DFT results

At the HSE06 hybrid DFT level, SmOsGe$_{3}$ in #107 shows a magnetization M of 1.13 μ_B/atom.
According to r2SCAN meta-GGA, LaNiO$_{2}$ in #123 has a magnetization M of 0.23 μ_B/atom.